Calculated properties

Q: What does LDA give for neutral V(Zr) in In9Zr2 (P-3, trigonal) (33-atom simulation cell)?
A: The density of states within about 0.4 eV of the Fermi level is 0.432 states/eV per atom.

Task: estimate the r2SCAN+D3(BJ)-ATM result for NNbTaZr (P4/nmm, tetragonal).
Answer: density of states within about 0.4 eV of the Fermi level 0.635 states/eV per atom and energy of mixing from ZrNb2N and ZrTa2N in the P4/nmm structure -0.649 meV/atom

Q: What does HSE06 give for Ge substituting for Au in L10 AuCu (P4/mmm) (12.5% Ge)?
A: The density of states within about 0.4 eV of the Fermi level is 0.256 states/eV per atom.

Task: estimate the r2SCAN+SOC result for Ag4Sr9YZn2 (Cm, monoclinic) (dopants on mutually distant sites).
Answer: density of states within about 0.4 eV of the Fermi level 0.820 states/eV per atom

Q: What does vdW-DF-cx give for S3Se2TeTi3 (P1, triclinic)?
A: The density of states within about 0.4 eV of the Fermi level is 0.360 states/eV per atom.

Q: What does LDA give for PtTaTe5 (Cmcm, orthorhombic)?
A: The density of states within about 0.4 eV of the Fermi level is 0.294 states/eV per atom.

Q: What does rMS-RPBEl give for Zr(Ti) in InNbTi2 (Fm-3m, cubic) (substituted fraction x = 1/16)?
A: The density of states within about 0.4 eV of the Fermi level is 0.947 states/eV per atom.

Task: estimate the HSE06 result for a neutral O interstitial in V3Pd4 (P6/mmm) (28-atom cell).
Answer: density of states within about 0.4 eV of the Fermi level 0.594 states/eV per atom

Q: What does rev-vdW-DF2 give for In (I4/mmm)?
A: The density of states within about 0.4 eV of the Fermi level is 0.411 states/eV per atom.

Task: estimate the HSE06 result for a neutral H interstitial in Sr2PdGa3 (P-6m2) (24-atom cell).
Answer: density of states within about 0.4 eV of the Fermi level 0.405 states/eV per atom

Q: What does r2SCAN+rVV10 give for Cr(Fe) in Ba3Fe2O9Sn (P4/mmm, tetragonal) (substituted fraction x = 1/4) (remark: doubtful: the run may have ended in a false, metastable or unconverged electronic or spin state)?
A: The density of states within about 0.4 eV of the Fermi level is 0.151 states/eV per atom, the spin polarisation near the Fermi level is 85.80 % and the largest spin moment on one atom is 3.802 μB.

Task: estimate the rSCAN result for MgCdSc3Ag (I4/mmm).
Answer: density of states within about 0.4 eV of the Fermi level 0.878 states/eV per atom

Q: What does PBEsol give for Al(Ge) (next to 5 Ge, 2 Mo and 3 Ti) in Ge6Mo2Ti (C222, orthorhombic) (substituted fraction x = 1/24)?
A: The density of states within about 0.4 eV of the Fermi level is 0.409 states/eV per atom.

Q: What does PBEsol give for Pb(Mg) in Mg2SnTi (P4/mmm, tetragonal) (substituted fraction x = 1/16)?
A: The density of states within about 0.4 eV of the Fermi level is 0.710 states/eV per atom.

Task: estimate the HSE06 result for Zn(Ga) (site 1 of 3) in Al5AsGa3N7 (Cm, monoclinic) (substituted fraction x = 1/6) (remark: doubtful: the cell isn't fully relaxed).
Answer: density of states within about 0.4 eV of the Fermi level 0.015 states/eV per atom

Q: What does PBEsol give for neutral Rh(Pd) in In2Pd2RhSnY3 (Cm, monoclinic) (27-atom simulation cell)?
A: The density of states within about 0.4 eV of the Fermi level is 0.648 states/eV per atom.

Q: What does PBEsol give for FeN3Pt3Ti6V2 (C2/m, monoclinic) (remark: doubtful: it relaxed to a cell whose proportions differ from the given one's by over 8%)?
A: The density of states within about 0.4 eV of the Fermi level is 0.858 states/eV per atom, the spin polarisation near the Fermi level is 5.40 %, the largest spin moment on one atom is 0.558 μB and the energy of mixing from Ti2VPtN and Ti2FePtN in the P4/mmm structure is 0.941 meV/atom.

Q: What does HISS give for LaO4Sc2 (I41/amd, tetragonal)?
A: The density of states within about 0.4 eV of the Fermi level is 0.327 states/eV per atom.

Task: estimate the PBEsol result for a neutral Hf-on-Rh antisite in Hf2ZrRh (P4/mmm) (32-atom cell).
Answer: density of states within about 0.4 eV of the Fermi level 1.036 states/eV per atom

Task: estimate the HSE06 result for neutral V(O) (site 2 of 8) in CaFe4La3O12 (Pm, monoclinic) (40-atom simulation cell).
Answer: density of states within about 0.4 eV of the Fermi level 0.008 states/eV per atom, net spin moment of the cell 40 μB and largest spin moment on one atom 4.163 μB

Q: What does LDA give for Sn substituting for Si in Ti4SiN3 (P63/mmc) (25% Sn)?
A: The density of states within about 0.4 eV of the Fermi level is 0.473 states/eV per atom.

Task: estimate the rMS-RPBEl result for Ti2Sn (P63/mmc) (remark: doubtful: the average over energy may be far from the value at the Fermi level itself, and can even change the other way).
Answer: density of states within about 0.4 eV of the Fermi level 0.838 states/eV per atom

Q: What does LDA give for ordered In0.5Ga0.5GeTe3 (P312, trigonal)?
A: The density of states within about 0.4 eV of the Fermi level is 0.269 states/eV per atom, the energy of mixing from InGeTe3 and GaGeTe3 in the P-31m structure is 0.830 meV/atom, the shear modulus (Hill average) is 15.41 GPa, the Young's modulus (Hill average) is 39.29 GPa, the highest zone-centre vibration of the computed cell is 278.4 cm⁻¹ and the Poisson's ratio (Hill average) is 0.275.

Task: estimate the r2SCAN result for neutral N(i) in Al5PdY (P4/mmm, tetragonal) (28-atom simulation cell).
Answer: density of states within about 0.4 eV of the Fermi level 0.268 states/eV per atom

Q: What does HSE12s give for a neutral Rh vacancy in Ti5Rh3 (P63/mcm) (32-atom cell)?
A: The density of states within about 0.4 eV of the Fermi level is 0.846 states/eV per atom.

Q: What does HSE06 give for neutral V(Zr) (site 1 of 2) in MoN3Zr2 (C2/m, monoclinic) (36-atom simulation cell)?
A: The density of states within about 0.4 eV of the Fermi level is 0.263 states/eV per atom.

Q: What does HSE06 give for Co3Pd2 (P3m1, trigonal) (remark: doubtful: the cell isn't fully relaxed)?
A: The density of states within about 0.4 eV of the Fermi level is 0.375 states/eV per atom, the spin polarisation near the Fermi level is -39.31 % and the largest spin moment on one atom is 2.360 μB.

Task: estimate the optB88-vdW result for La3Pt2RhSn3 (P31m, trigonal).
Answer: density of states within about 0.4 eV of the Fermi level 0.432 states/eV per atom

Q: What does LDA give for Ti3VC3N (Cm)?
A: The density of states within about 0.4 eV of the Fermi level is 0.341 states/eV per atom.

Task: estimate the r2SCAN result for Sb substituting for Se (next to 3 Zr) in Hf2ZrSe2Te4 (P3m1) (1 in 8).
Answer: density of states within about 0.4 eV of the Fermi level 0.190 states/eV per atom

Q: What does BEEF-vdW give for Zn(Cu) (8-fold site) in CuFeSb (R3m, rhombohedral) (substituted fraction x = 1/8)?
A: The density of states within about 0.4 eV of the Fermi level is 0.604 states/eV per atom, the spin polarisation near the Fermi level is -18.96 %, the net spin moment of the cell is 17.78 μB and the largest spin moment on one atom is 2.627 μB.

Q: What does PBEsol give for Sc7BiTe2Se2 (P1) (close pair)?
A: The density of states within about 0.4 eV of the Fermi level is 0.906 states/eV per atom.